{"compound": "zinc-blende GaAs", "space_group": "F-43m", "system": "B on Ga's site next to Mg on Ga's site, charge -1, atom: Mg with 4 As at 2.54 to 2.56 Å, part of the defect", "method": "PBEsol ΔSCF on r2SCAN geometries", "remark": "such values missed their lab check, which had only other elements; one k-point can split like atoms by about 0.3 eV; the frozen core may make Mg's shifts 10 to 20% too large", "Mg 2p binding energy minus that of magnesium substituting for gallium in charge state -1 [eV]": 0.07}